- an O vacancy with added 2 H near the interface of HfO2/SiO2 on Si(001) (model 2), 0.0 Å into the Si from interface 1, the upper (001) face of Si against SiO2: r2SCAN (remark: one site in one model; a metastable level in HSE06; the same calculation in HSE06 missed its lab check) energy of the +2/+1 charge transition level above the valence-band maximum of silicon 0.21 eV
- regular Si-Si bond with added H and F near the interface of Si4O5N2 on Si(001), distance from interface 1 into the Si: 1.0 Å: HSE06 (remark: one site in one model; one charge is only metastable; its rebonding leaves an atom further out short of a bond; the defect moves or rebonds away from this site; this method missed its lab check) energy of the +1/0 charge transition level above the valence-band maximum of silicon -0.56 eV
- near-interface O interstitial in SiO2/Si(110), 1.2 Å deep in the Si from interface 2, bonds to 2 Si at charge 0 vs. 2 Si at charge -2: r2SCAN (remark: one site in one model; one charge is only metastable; its rebonding leaves an atom further out short of a bond; the same calculation in HSE06 missed its lab check) energy of the 0/-2 charge transition level above the valence-band maximum of silicon 2.11 eV